Si: silicon with 3 As added and 2 Si removed, in charge state +2, structure e4be3a / DFT (r2SCAN) / energy from the start -0.96 eV